DFT results

r2SCAN+rVV10 run on amorphous La2Si2O7, reaction La-O + H2 → La-H + H-O of one molecule with one La-O bond, at one 2.36 Å bond picked for a low transition state and for a low product, with the attacked La bonded to 7 O, and the leaving O to 3 La at angles of 109° and 110° to the bond (remark: barely checked against measurements; a learned potential made the glass; probably about 0.2 eV too low, to judge by coupled cluster on molecules; the search is unsure in glasses with a metal; includes the molecule's move from another atom, where it may react more easily; the attacked bond doesn't fully break) finished: E_act with respect to the molecule's most favorable state next to the bond = 0.32 eV